r²SCAN+rVV10 predicts that the (001) facet of Ca$_{2}$Sb in No. 139 has a surface energy per unit area of 0.62 J/m2. r²SCAN predicts that the (130) facet of Ti$_{3}$ZnN in No. 63 has a work function of 3.95 eV.